Formula	Space group	System	expt.	Functional	Result
tetragonal GaIn2P3	I-4m2	-	-	DFT-PBE	lattice parameter along the a axis 4.100 angstrom; c-axis lattice parameter 17.49 angstrom; ρ 4.432 g/cc; average nearest-neighbor distance ⟨dNN⟩ 2.493 angstrom; shortest nearest-neighbor distance 2.430 angstrom
tausonite (TiSrO3)	-	-	a = 3.906 Å (single crystal, pure crystal)	DFT-PBE	lattice parameter along the a axis 3.938 angstrom
tetragonal InCuPt2	P4/mmm	Sn dopant on an In site (SnIn), 25% Sn doping	-	DFT-PBE	lattice parameter along the a axis 4.074 angstrom; c-axis lattice parameter 3.832 angstrom; mean dopant-site bond length (CN = 12) 2.824 angstrom; relative change in mean atomic volume 0.193 %
monoclinic ordered Hf0.5Ti0.5Si	P2_1/m	Al dopant on a Si site (AlSi) (next to 4 Hf, 2 Si and 3 Ti), 12.5% Al doping	-	DFT-PBE	lattice parameter along the a axis 5.185 angstrom; b-axis lattice constant 3.719 angstrom; c-axis lattice parameter 6.789 angstrom; mean dopant-site bond length (CN = 9) 2.691 angstrom; relative change in mean atomic volume 1.588 %